| compound | space group | case | theory | remark | result |
|---|---|---|---|---|---|
| reaction AlH(N(CH3)2)2* → Al(N(CH3)2)2* + H* on Al-terminated Al3Ti(110) | - | - | optB88-vdW//rev-vdW-DF2 | this method puts whole depositions too far uphill | energy of reaction with all species adsorbed separately 0.16 eV |
| one layer of pseudomorphic Ru on Rh(111) | - | - | GGA-PBEsol | the added element's arrangement is assumed | d-band center εd (top-layer Ru, vs. EF) -1.47 eV |
| gaseous TiCl4(SMe2) | - | name: tetrachloro(dimethyl sulfide)titanium | ωB97X-D3(BJ) | - | shortest central atom–ligand distance d(Ti–Cl) 2.190 Å; maximum Ti–Cl distance (central atom to ligand) 2.201 Å; Ti–S separation 2.623 Å; smallest chlorine–titanium–chlorine angle 98 °; largest Cl–Ti–Cl bond angle 121 °; smallest angle subtended at titanium by its chlorine and sulfur neighbours 80 ° |
| Ta | Im-3m, no. 229 | in shear on (001) along [100], other stresses relaxed | r²SCAN | - | shear modulus G at small strain 73 GPa |
| reaction Ti(N(CH3)2)2Cl2* + Al(N(CH3)2)2* → Al(N(CH3)2)2Cl* + Ti(N(CH3)2)2Cl* on Al-terminated γ-TiAl(110) | - | - | r2SCAN+rVV10//rev-vdW-DF2 | the same calculation in rev-vdW-DF2 missed its lab check; the energy of spin polarization is rev-vdW-DF2's; close to its periodic image, so may depend on the cell's size; a lower minimum lies just before the saddle; the slab's lower magnetic state isn't used | Ea relative to separately adsorbed reactants 0.61 eV |
| In1 P1 | F-43m, no. 216 | interstitial hydrogen at a (110) antiphase domain boundary, after sliding sideways from the ideal structure, charge +1 | r²SCAN | not checked against measurements | segregation energy for the most stable site in the planar fault, with negative values meaning binding -0.447 eV |
| a 4-layer stack of MoS2 in AbA BaB AbA BaB stacking | - | sites lettered from the bottom, anions in capitals | HSE06 on r2SCAN+rVV10 geometries | not checked against measurements | VBM at Γ relative to the vacuum level above -5.797 eV; layer-projected weight of the valence band maximum (VBM) on layer 1 from the bottom 10 %; layer-projected weight of the valence band maximum (VBM) on layer 2 from the bottom 40 %; layer-projected weight of the valence band maximum (VBM) on layer 3 from the bottom 40 %; layer-projected weight of the valence band maximum (VBM) on layer 4 from the bottom 10 %; E_CBM at K w.r.t. the vacuum above the top surface -4.217 eV |
| VSi2 | P6222 | jump of one host Si atom into a neighboring Si vacancy, 2.65 Å jump with fractional vector 0.33, -0.35, 0 | RPBE | not checked against measurements | migration barrier 0.54 eV |
| gas-phase DEA pathway from SeH(SiH3) to the fragment anion SiH3⁻ and its neutral counterpart SeH | - | - | PBE0-D3(BJ)//ωB97X-D3(BJ) | not checked against measurements | thermodynamic threshold energy at 0 K 1.86 eV |
| a-In–Ga–Zn–O with cation ratio In:Ga:Zn = 1:1:2 | - | In atom (bonded to 5 O at 2.06 to 2.29 Å), defect-free, quenched sample 2 | r2SCAN with semicore states | such values missed their lab check, which had only other elements; a learned potential made the glass | ¹¹⁵In quadrupolar coupling constant C_Q -216 MHz |
| amorphous In-Ga oxide (In:Ga = 1:1) | - | O atom (bonded to 2 In and 1 Ga; 2.68 Å from the defect) at an O vacancy holding one H (charge +1; as H on metal; the missing O was bonded to 1 In and 3 Ga; nearest metals Ga at 1.8 Å, In at 2.0 Å, Ga at 2.5 Å, Ga at 2.7 Å and Ga at 3.0 Å) | r²SCAN | such values missed their lab check; a learned potential made the glass | electric quadrupole coupling constant C_Q of the O-17 nucleus 5.73 MHz; electric field gradient asymmetry parameter 0.02 |
| S adatom on clean Ir(111) | - | coverage 0.98 per nm² | r2SCAN+rVV10 | - | shortest S-Ir bond length between adsorbate and surface 2.29 Å |
| Al1 Rh1 | Pm-3m, no. 221 | suspended (111)-oriented film, 0.77 nm in thickness,, 9 atomic layers, both faces Al-terminated, 300 K, current along [10-1] | r²SCAN | not checked against measurements | ballistic-limit G/W 5.70 G₀/nm; specific ballistic conductance Gb/A 0.571 ×10¹⁵ S/m²; (G_bal/A)/(G_bal/A)_bulk 1.39; conductivity relative to bulk at the same constant relaxation time 1.28 |
| one V atom on free-standing pristine monolayer InSe | - | at the transition state for passing through | r2SCAN+rVV10 | the spin state depends on the k-mesh; the highest hop lies on one face, not in the crossing | local magnetic moment on the V atom from Hirshfeld partitioning 3.73 μ_B; net magnetic moment (spin) 5 μ_B |
| interstitial H near the interface of Al2O3 on Si(001) | - | 1.5 Å into the amorphous Al2O3 from interface 2, the lower (001) face of Si against Al2O3, bonded to 1 O at charge +1, bonded to 1 Si at charge -1 | r²SCAN | one site in one model; shallow levels aren't counted; its depth differs with its charge | ground-state charge state in the p-type limit (EF at the Si VBM) 1 e; stable charge state with the Fermi level at the conduction band minimum of Si -1 e |
| WF4 + HF abstraction channel of the gas-phase H + WF5 reaction | - | - | CCSD(T)//ωB97X-D3(BJ) | the same calculation in ωB97M-V missed its lab check on transition metals' reaction enthalpies; strong spin-orbit coupling is left out | molar reaction enthalpy ΔrH at T = 298 K -125.9 kJ/mol |